## Ta2Nb2W7Mo (space group P3m1), neutral Nb vacancy (14-fold site), 36-atom cell
AM05 results
density of states N(E) averaged over approximately E_F ± 0.4 eV: 0.572 states/eV per atom

## BaRh₂Zn₂ intermetallic (space group I4/mmm, tetragonal), Sr dopant on a Ba site, on 1 of 5 sublattice sites
GGA-PBEsol results
density of states N(E) averaged over approximately E_F ± 0.4 eV: 0.594 states/eV per atom

## Rh₂PtAl intermetallic (space group I4̄m2, tetragonal), Pb dopant on an Al site, on 1 of 8 sublattice sites
r²SCAN results
density of states N(E) averaged over approximately E_F ± 0.4 eV: 0.979 states/eV per atom

## iridium mercury oxide Ir₂HgO₆ (space group P3̄1m, trigonal), neutral native Ir interstitial, supercell of 27 atoms
LDA results
density of states N(E) averaged over approximately E_F ± 0.4 eV: 0.621 states/eV per atom
net spin magnetisation per cell: 0.002 μ_B
largest on-site spin moment: 0.000 μ_B